hexagonal La$_3$RhIn$_5$ (P$\bar{6}$2m), single In ↔ Rh site swap, charge: 0
functional: r2SCAN meta-GGA
energy required to interchange two atoms on nearby lattice sites: 0.60 eV

Ba3Ta2O8 (R-3m), (01-12) surface, ending in O over Ba, from the bulk band edges
functional: HSE06 hybrid DFT
electron affinity (EA): 0.44 eV

cotunnite HfO$_2$ (Pnma), Ta atom occupying a Hf lattice site (Ta$_{Hf}$)
functional: r²SCAN with HSE06 band edges
emission bandwidth at 300 K for hole capture by a center of charge 0: 0.59 eV

rhombohedral TlTmS$_2$ (0001) (R$\bar{3}$m), top layer half a layer of Tl, then S
functional: r²SCAN+rVV10
outward shift δz of outer Tl atoms with respect to mid-slab: -0.38 Å